{"formula": "perovskite BaTiO3 with 1 Al and 1 Ta both substituting for Ti per 8 formula units", "case": "lowest-energy config. found, stress = 0, SG Cm, pseudocubic a ≤ b ≤ c", "xc": "PBEsol on r2SCAN+rVV10 geometries", "remark": "this method missed its lab check", "ion-clamped dielectric constant in the a direction": 5.77, "ε∞ along b": 5.77, "cc component of the high-frequency dielectric tensor ε∞": 5.69}
{"formula": "the gas-phase dissociation AlMe2(PH3) → AlMe(PH3) + CH3", "xc": "CCSD(T)//ωB97X-D3(BJ)", "remark": "not checked against measurements", "BDE(0 K) [eV]": 2.12}
{"formula": "a-HfO2 slab with 6.7 surface OH per nm²", "case": "reaction Hf(NEtMe)4 → HfC12H32N4(H)* (in which the surface's O-H bond parts, with what it took from the surface in brackets; Hf(NEtMe)4 = tetrakis(ethylmethylamido)hafnium) at a full inhibitor layer of acetylacetone (enol) (bound by Hacac + OH* → C5H7O2* + H2O; 3.3 per nm²), less one molecule per cell,, supercell area of 1.19 nm²", "xc": "r2SCAN+rVV10", "remark": "one patch of a glass that a learned potential made", "interatomic distance between the reacting nitrogen and hydrogen atoms at the transition state [Å]": 1.20, "interatomic distance between the reacting oxygen and hydrogen atoms at the transition state [Å]": 1.34, "interatomic distance between the reacting hafnium and oxygen atoms at the transition state [Å]": 4.47}
{"formula": "HCHO/Si(100)-(2×1)-H (one H bonded to each dimer atom)", "case": "intact molecule, surface coverage 0.85 nm^-2", "xc": "r2SCAN+rVV10", "remark": "not checked against measurements; at best metastable, as a reacted form is lower in r2SCAN+rVV10", "adsorption energy (negative if bound) [eV]": -0.25}
{"formula": "O vacancy with added S near the amorphous Al2O3/amorphous InGaZnO4 interface", "case": "in the amorphous InGaZnO4, 0.2 Å away from interface 1", "xc": "HISS", "remark": "one site in one model; a lower structure may be missing; not checked against measurements", "energy released on binding a free S atom, with the defect in charge state +2 both before and after [eV]": 2.12}
{"formula": "cyclo[C(CHC)CHCHCHCH]* → cyclo[C(CHC)CCHCHCH]* + H* on Ru(0001)", "xc": "r2SCAN+rVV10//rev-vdW-DF2", "remark": "the same calculation in rev-vdW-DF2 missed its lab check", "activation energy from the adsorbed reactant [eV]": 1.31}
{"formula": "zinc-blende GeSi", "sg": "F-43m", "case": "vacancy-F pair (V_{Ge}–F_{i}), an ordered alloy, charge -1, spin 1, about Cs symmetry, nucleus: Si with 4 Ge at 2.40 Å, 6.09 Å from the atom with the most spin, mean of 2 alike", "xc": "DD-PBE0 on HSE06 geometries", "remark": "the isotropic part lacks core polarization", "isotropic ²⁹Si hyperfine parameter A_iso [MHz]": -7.44, "anisotropic ²⁹Si hyperfine constant b (A∥ = a + 2b) [MHz]": -0.83}
{"formula": "the midpoint of the slip by 1/6[11-2] on (111) in a random fcc Ag0.25Au0.75 alloy", "case": "without segregation", "xc": "r²SCAN", "remark": "rough", "out-of-plane expansion at the fault [Å]": 0.08}
{"formula": "α-cristobalite SiO2(101) (4.9 single silanols per nm²) with adsorbed SiH3Cl", "case": "intact molecule, surface coverage 0.61 nm^-2", "xc": "r2SCAN+rVV10", "length of the shortest O-H···Cl H-bond, measured from the surface H atom to the acceptor [Å]": 2.34, "largest change in d(Si–Cl) from the free to the adsorbed molecule [Å]": 0.034, "largest change in d(Si–H) from the free to the adsorbed molecule [Å]": -0.006}
{"formula": "gaseous CF4", "case": "10 Pa in 100 Pa of N2", "xc": "unimolecular rate theory on ωB97M(2)//PBE0-D3(BJ)", "remark": "the same calculation in ωB97M-V missed its lab check on main-group rates", "common logarithm of the upper bound to the total one-step unimolecular thermal decomposition rate in s⁻¹ at 100 °C": -58.8, "common logarithm of the upper bound to the total one-step unimolecular thermal decomposition rate in s⁻¹ at 200 °C": -43.2, "common logarithm of the upper bound to the total one-step unimolecular thermal decomposition rate in s⁻¹ at 300 °C": -33.0, "common logarithm of the upper bound to the total one-step unimolecular thermal decomposition rate in s⁻¹ at 400 °C": -26.0}
{"formula": "amorphous mixed oxide of indium, gallium and zinc in the atomic proportions 2:1:2", "case": "O atom (bonded to 3 In and 1 Zn at 2.02 to 2.23 Å), quenched, defect-free, sample ID 2", "xc": "HSE06 on r2SCAN geometries", "remark": "such values missed their lab check; a learned potential made the glass", "¹⁷O C_Q [MHz]": -1.97}
{"formula": "interstitial B inside the layer in free-standing monolayer 2H-MoTe2", "xc": "r2SCAN+rVV10 with spin–orbit coupling", "remark": "such values missed their lab check", "trap level Et − Ev (1+/0) [eV]": 0.36, "trap depth Ec − Et (1+/0) [eV]": 0.68, "ε(+1/0) vs. vacuum [eV]": -4.59, "trap level Et − Ev (0/1-) [eV]": 0.80, "trap depth Ec − Et (0/1-) [eV]": 0.23, "ε(0/-1) vs. vacuum [eV]": -4.14}
{"formula": "coincidence interface of Cu(111) with β-Si3N4(0001)", "case": "9:1 supercell match, relative rotation 0°, with the strain (-0.3% and -0.3%) applied to Si3N4", "xc": "RPBE", "remark": "the same calculation in r2SCAN missed its lab check; an idealized interface", "adhesion work [J/m2]": 1.39, "separation energy of the interface, with interfacial atoms staying on their original sides [J/m2]": 1.83}
{"formula": "cyclo[CH2CH2CHCHCH]* decomposition to adsorbed cyclopentadiene and adsorbed atomic hydrogen on Si-terminated NbSi2(10-12)", "xc": "harmonic transition-state theory on optB88-vdW//rev-vdW-DF2", "remark": "the same calculation in rev-vdW-DF2 missed its lab check on barriers; the surface itself rearranges; the barrier may be far too high, as the path may not begin at the reactant's lowest pose", "log₁₀ of the forward rate constant kf (s⁻¹) at 200 °C": 0.1, "log₁₀ of the forward rate constant kf (s⁻¹) at 300 °C": 2.5, "log₁₀ of the forward rate constant kf (s⁻¹) at 400 °C": 4.2, "log10 of the reverse rate coefficient in s⁻¹ per surface site at 300 °C, for unit coverages of the reacting species": 2.3}
{"formula": "clean (100) facet of the cubic polymorph of TaN (distorted structure)", "case": "C atom (in C3H5O2; bonded to 2 O and C) of reacted EtCOOH (split into C3H5O2 (on Ta) and H (on Ta)), coverage = 0.65/nm2", "xc": "RPBE ΔSCF on r2SCAN+rVV10 geometries", "remark": "its lab check passed, but had no case like this; the thin slab distorts; the surface is metastable, as it has a lower form; the slab is probably too thin, so it may be 0.4 eV off; other products may be lower", "C 1s core-level binding energy relative to EF (calibrated against one experimental peak) [eV]": 287.39}
{"formula": "gas-phase ion-pair formation e⁻ + Zr(MeCp)(OMe) → Zr(OMe)⁺ + MeCp⁻ + e⁻", "xc": "PBE0-D3(BJ)//ωB97X-D3(BJ)", "remark": "not checked against measurements", "Eth (thermochemical, 0 K) [eV]": 8.81}
{"formula": "hydrogenation of iPr-amd by NH3 to HiPr-amd and NH2 on cobalt (0001) (all species adsorbed)", "case": "HiPr-amd: N,N'-diisopropylacetamidine, iPr-amd: N,N'-diisopropylacetamidinate", "xc": "harmonic transition-state theory on optB88-vdW//rev-vdW-DF2", "remark": "the same calculation in rev-vdW-DF2 missed its lab check on barriers", "log10 of the forward reaction rate per site in s⁻¹ at unit coverages and 200 °C": 1.9, "log10 of the forward reaction rate per site in s⁻¹ at unit coverages and 300 °C": 3.6, "log10 of the forward reaction rate per site in s⁻¹ at unit coverages and 400 °C": 4.8, "log10 of the reverse rate coefficient in s⁻¹ per surface site at 300 °C, for unit coverages of the reacting species": 8.0}
{"formula": "GaN", "case": "F-H pair (F_{i}–H_{i}), charge +1, spin 1/2, about C1 symmetry, nucleus: Ga with 4 N at 1.89 to 1.94 Å, 1.89 Å from the atom with the most spin", "xc": "HSE", "remark": "a lower, rearranged state exists", "CQ(⁶⁹Ga) [MHz]": 28.7, "quadrupole asymmetry parameter": 0.52, "spin density integrated over the atom's Voronoi cell [electrons]": -0.007, "net s-electron spin within the atom's projector augmented-wave sphere [electrons]": -0.005, "site-projected net spin of p character (PAW sphere) [electrons]": -0.013, "d contribution to the site's PAW-sphere spin magnetisation [electrons]": 0.007}
{"formula": "rock salt Zn0.67Mg0.33O with uncompensated vacancies on 6.25% of the O sites", "case": "stress-free, one quasi-random Zn32Mg16O45 cell", "xc": "HSE06 on r2SCAN+rVV10 geometries", "remark": "this method missed its lab check", "computed electronic band gap (counting any defect levels) [eV]": 1.71}
{"formula": "SiBr3I_ads → SiBr2I_ads + Br_ads on silicon-terminated tetragonal MoSi2(112)", "xc": "harmonic transition-state theory on r2SCAN+rVV10//rev-vdW-DF2", "remark": "the same calculation in rev-vdW-DF2 missed its lab check on barriers", "log10 of the reverse rate coefficient in s⁻¹ per surface site at 300 °C, for unit coverages of the reacting species": -1.6, "common logarithm of the reaction probability per molecule striking the surface from the gas at 300 °C": 0.0}
{"formula": "amorphous mixed oxide of indium, gallium and zinc in the atomic proportions 1:4:1", "case": "O atom (bonded to 3 Ga; 1.70 Å from the defect) at interstitial H (charge -1; as a hydroxyl; nearest metals Ga at 2.4 Å, In at 2.4 Å, Ga at 2.6 Å, Ga at 2.7 Å and Ga at 3.3 Å)", "xc": "HSE06 on r2SCAN geometries", "remark": "such values missed their lab check; a learned potential made the glass; metals trap two of the electrons, and in HSE06 such forms are almost never as stable as charge +1; includes a lasting rearrangement of the glass; the sign means little, as η is near 1", "¹⁷O C_Q [MHz]": 2.48}
{"formula": "alpha-GeTe", "sg": "R3m", "case": "As on Ge's site, in the growth that favours it most, with chemical potentials relative to the elements of -0.05 eV for As and -0.08 eV for Ge", "xc": "r2SCAN+rVV10 with HSE06 band edges", "remark": "not checked against measurements", "defect formation energy at the valence band maximum (q = +1) [eV]": 0.23, "defect formation energy at the valence band maximum (q = 0) [eV]": 0.84, "defect formation energy E^f for a mid-gap Fermi level [eV]": 0.59}
{"formula": "a C vacancy near the interface of SiO2 on the polar faces of 4H-SiC", "case": "3.1 Å into the 4H-SiC from interface 2, the C face, (000-1), of 4H-SiC against SiO2, at a site bonded to 4 Si", "xc": "TASK", "remark": "one site in one model; the same calculation in HSE06 missed its lab check", "trap energy ET − EV for the +2/+1 transition, with EV of 4H-SiC [eV]": 0.98, "trap energy ET − EV for the -1/-2 transition, with EV of 4H-SiC [eV]": 2.53}
{"formula": "2H-Se2W", "case": "Ce-on-W substitution (Ce_{W})", "xc": "r2SCAN+rVV10", "remark": "this charge state isn't settled", "net atomic charge of Ce from Bader analysis, defect charge state 0 [e]": 1.57}
{"formula": "amorphous InGaO_x (In/Ga = 3/1)", "case": "In atom (bonded to 6 O at 2.11 to 2.34 Å), quenched, defect-free, sample ID 3", "xc": "r2SCAN with semicore states", "remark": "such values missed their lab check, which had only other elements; a learned potential made the glass", "C_Q (e²qQ/h) of ¹¹⁵In [MHz]": -177}
{"formula": "Pca2_1 ZrO2:(La,Y) with 6.25% La and 6.25% Y on the cation sublattice and 3.12% charge-compensating V_O on the O sublattice", "case": "fully relaxed, one Zr28La2Y2O62 special quasirandom structure (SQS), single-domain, x_1 along the long axis and x_3 along P, with P referenced to fluorite", "xc": "GGA-PBEsol", "remark": "not checked against measurements; the polar phase is strongly distorted; functionals disagree widely", "d33 [pm/V]": 1.7, "effective thin-film piezoelectric constant d33,f, clamped in plane, along c [pm/V]": 2.09}
{"formula": "NO/TiN(100) adsorption system with a bare substrate", "case": "intact molecule, surface coverage 0.86 nm^-2", "xc": "RPBE", "length of the shortest adsorbate-to-surface N-Ti bond [Å]": 1.86}
{"formula": "wurtzite Al0.67Sc0.33N(0001) film sandwiched between two Al(111) electrodes under short-circuit boundary conditions", "case": "8 cation planes thick, ordered alloy with zigzag chains of the rarer cation, fcc Al strained to fit the film, abrupt single-domain model, with 1/3 F added for each outermost cation at its top interface", "xc": "RPBE on r2SCAN+rVV10 geometries", "remark": "not checked against measurements; an electrode reconstructed; such voltages were far off in lab checks, mostly with the wrong sign", "built-in bias from the top-minus-bottom electron barrier difference at zero electric displacement [V]": 0.30}
{"formula": "amorphous mixed oxide of indium, gallium and zinc in the atomic proportions 3:1:1", "case": "In atom (bonded to 5 O; 2.63 Å from the defect) at interstitial H (charge +1; as a hydroxyl; nearest metals Ga at 2.6 Å, In at 2.6 Å, In at 2.6 Å, In at 3.0 Å and Zn at 3.2 Å)", "xc": "LAK on r2SCAN geometries", "remark": "such values missed their lab check, which had only other elements; a learned potential made the glass", "C_Q (e²qQ/h) of ¹¹⁵In [MHz]": 241}
{"formula": "ZrPtAl", "sg": "P-62m", "case": "r2SCAN structure", "xc": "r2SCAN + Boltzmann transport with a constant mean free path", "remark": "this method missed its lab check; so anisotropic that a polycrystal's value can lie far from the mean", "initial slope dρ_H/dB of the ordinary Hall resistivity for B ∥ a at 295 K (negative if electron-like) [×10⁻¹⁰ m³/C]": 5.37, "weak-field ordinary Hall constant at 295 K for a c-axis field (positive if hole-like) [×10⁻¹⁰ m³/C]": 8.47, "ordinary Hall effect (OHE) coefficient averaged over orientations at 295 K (weak field, negative for electrons) [×10⁻¹⁰ m³/C]": 6.40}
{"formula": "(100) face of Cu2O with 5.6 bridging OH groups per square nanometer, as a model of natively oxidized copper, against amorphous SiO2 with 4.1 OH groups per square nanometer", "case": "initial uptake of MoCl5 after the inhibitor acetic acid (100 Pa; a layer with a one-molecule gap in each cell wherever it stays), p_precursor = 10 Pa", "xc": "transition-state theory on r2SCAN+rVV10 (no better than guessing on published processes)", "remark": "this method missed its lab check on sticking probabilities; first steps on ideal surfaces, not a film's selectivity; one patch of a glass that a learned potential made; the slab has a lower form; this approach missed its lab check on selectivity; uptake on oxidised Cu may be too high", "log₁₀(r(oxidised Cu)/r(SiO2)), T = 250 °C": 6.4}
{"formula": "H atom transfer from adsorbed CH3CH2CH2 to the Si-terminated Mo3Si(110) surface, leaving CH3CH2CH*", "xc": "rev-vdW-DF2", "remark": "not checked against measurements", "reaction energy at infinite separation of the adsorbed species [eV]": 0.66}